When an O vacancy near the interface of the (001) face of monoclinic HfO$_{2}$ on amorphous SiO$_{2}$ (at a depth of 2.0 Å in amorphous SiO$_{2}$ from interface 1, 2-fold coordinated by Si) is calculated with HSE06 (remark: one site in one model), the net spin moment (charge state +2) is 0.00 μB and the shortest distance across the vacancy, Si-Si (charge state +2) is 4.66 Å. We ran HSE06 on a Si vacancy near the interface of SiO2 on the polar faces of 4H-SiC (model 4) (in 4H-SiC, 3.8 Å from C-face SiO$_{2}$/4H-SiC(000$\bar{1}$) interface 2, site coordinated by 4 C) (remark: one site in one model) and found that its net spin moment (charge state -2) is 2 μB, its shortest distance across the vacancy, C-C (charge state -2) is 3.32 Å and its largest Hirshfeld spin of one atom, on C (charge state -2) is 0.55 μB. When nitrogen vacancy near the Al$_{2}$O$_{3}$/Al$_{0.25}$Ga$_{0.75}$N(0001) interface (depth 6.1 Å in Al$_{0.25}$Ga$_{0.75}$N, interface 2 = N-polar (000$\bar{1}$) Al$_{0.25}$Ga$_{0.75}$N meeting Al$_{2}$O$_{3}$, 1 Al + 3 Ga nearest neighbours) is calculated with HSE06 (remark: one site in one model), the net spin moment (charge state +1) is 0.00 μB and the shortest distance across the vacancy, Ga-Ga (charge state +1) is 3.13 Å. When an O vacancy near the interface of SiO2 on Si3N4 (0.4 Å into the amorphous SiO2 from interface 1, at a site bonded to 2 Si) is calculated with HSE06 (remark: one site in one model), the net spin moment (charge state +2) is 0.00 μB and the shortest distance across the vacancy, Si-Si (charge state +2) is 4.07 Å. We ran HSE06 on V_O with NH added, near the amorphous HfO$_{2}$/amorphous In$_{2}$O$_{3}$ interface (in the amorphous HfO$_{2}$, 1.0 Å away from interface 1) (remark: one site in one model; the passivant doesn't stay bonded at the defect; its depth differs with its charge) and found that its net spin moment (charge state +3) is 1 μB and its largest Hirshfeld spin of one atom, on N (charge state +3) is 0.63 μB. We ran HSE06 on an adatom of P on free-standing monolayer h-BN (remark: such sites, shapes and spins missed their lab check) and found that its net spin moment (charge +1) is 2 μB, its distance from the P atom to its nearest neighbour, N (charge +1) is 1.84 Å, its Bader charge of the P atom (charge +1) is 0.71 e, its net spin moment (charge 0) is 3 μB, its net spin moment (charge -1) is 0.0 μB and its distance from the P atom to its nearest neighbour, N (charge -1) is 1.92 Å. We ran HSE06 on C_Se point defect in suspended monolayer 1T-ZrSe$_{2}$ (remark: such sites, shapes and spins missed their lab check) and found that its net spin moment (charge 0) is 0.0 μB, its distance from the C atom to its nearest neighbour, Se (charge 0) is 2.03 Å, its Bader charge of the C atom (charge 0) is -1.45 e, its net spin moment (charge -2) is 0.0 μB, its distance from the C atom to its nearest neighbour, Zr (charge -2) is 2.07 Å and its Bader charge of the C atom (charge -2) is -1.67 e. We ran HSE06 on substrate-free 1L 2H-MoTe$_{2}$ with one K adatom (remark: may be a broken-symmetry spin state; such sites, shapes and spins missed their lab check) and found that its net spin moment (charge 0) is 1 μB. When the H interstitial at the SiO$_{2}$/Si$_{0.75}$Ge$_{0.25}$(110) interface (Si$_{0.75}$Ge$_{0.25}$ strained to Si) (d = 0.6 Å from interface 2 into Si$_{0.75}$Ge$_{0.25}$, q = +1: 2 Si neighbours, q = -1: 1 Si neighbours) is calculated with HSE06 (remark: one site in one model), the net spin moment (charge state -1) is 0.00 μB, the length of the H atom's shortest bond, to Si (charge state -1) is 1.515 Å and the intrinsic atomic orbital (IAO) charge of the H atom (charge state -1) is -0.16 e. We ran HSE06 on a Si vacancy near the interface of SiO2 on Si(001) under 1.5% biaxial tension (7.6 Å on the Si side of interface 1, site bonded to 4 Si atoms) (remark: one site in one model; the defect moves or rebonds away from this site) and found that its net spin moment (charge state -2) is 0.00 μB and its shortest distance across the vacancy, Si-Si (charge state -2) is 2.44 Å. We ran HSE06 on an N vacancy near the interface of pseudomorphic Al0.25Ga0.75N on GaN(0001) (3.5 Å into the Al0.25Ga0.75N from interface 1, the Ga face, (0001), of GaN against Al0.25Ga0.75N, at a site bonded to 1 Al + 3 Ga) (remark: one site in one model) and found that its net spin moment (charge state -1) is 0.00 μB and its shortest distance across the vacancy, Ga-Ga (charge state -1) is 2.66 Å. When H interstitial inside the layer of free-standing monolayer 2H-WS$_{2}$ is calculated with HSE06 (remark: the same atoms are lower as another defect; such sites, shapes and spins missed their lab check), the net spin moment (charge +1) is 0.0 μB, the distance from the H atom to its nearest neighbour, W (charge +1) is 1.86 Å, the Bader charge of the H atom (charge +1) is -0.36 e, the net spin moment (charge 0) is 1 μB, the distance from the H atom to its nearest neighbour, W (charge 0) is 1.82 Å and the Bader charge of the H atom (charge 0) is -0.31 e. When oxygen vacancy near the a-HfO$_{2}$/a-InGaZn$_{4}$O$_{7}$ interface (1.0 Å deep in the a-HfO$_{2}$ layer measured from interface 1, bonded to 2 Hf and 1 Zn) is calculated with HSE06 (remark: one site in one model; a charge may be bound only by the small cell), the net spin moment (charge state +1) is 1 μB, the shortest distance across the vacancy, Zn-Hf (charge state +1) is 3.30 Å and the largest Hirshfeld spin of one atom, on Zn (charge state +1) is 0.33 μB. When an interstitial Ru in 42% H a-SiC:H (in the +1 charge state, mean over the most stable site of each cell) is calculated with r²SCAN (remark: the glass is a bond-switching model), the net spin moment is 1 μB. We ran HSE06 on substrate-free 1L 2H-WSe$_{2}$ with one Ru adatom (remark: the same atoms are lower as another defect; such sites, shapes and spins missed their lab check) and found that its net spin moment (charge +1) is 3 μB, its distance from the Ru atom to its nearest neighbour, Se (charge +1) is 2.49 Å, its height of the Ru atom above the sheet's outer atomic plane (charge +1) is 1.51 Å, its Bader charge of the Ru atom (charge +1) is 0.46 e, its net spin moment (charge 0) is 2 μB and its distance from the Ru atom to its nearest neighbour, Se (charge 0) is 2.38 Å. When a Si dangling bond (backed by two Si and one O) with P in place of the Si near the interface of HfO2/SiO2 on Si(001) (interface 1 (SiO$_{2}$ on the upper Si(001) face), 0.6 Å into the Si) is calculated with HSE06 (remark: one site in one model), the net spin moment (charge state +1) is 1 μB, the length of the P atom's shortest bond, to O (charge state +1) is 1.594 Å, the intrinsic atomic orbital (IAO) charge of the P atom (charge state +1) is 0.61 e and the largest Hirshfeld spin of one atom, on P (charge state +1) is 0.45 μB.